Computed values

K2Pd3S4 (Fddd) by DFT-r2SCAN -> calculated density 4.13 g/cm3, energy relative to competing phases -33 meV per atom, crystal binding energy relative to isolated atoms 3.71 eV per atom
half-Heusler NiMgSb by DFT-PBEsol -> total magnetic moment per atom 0.00 μ_B/atom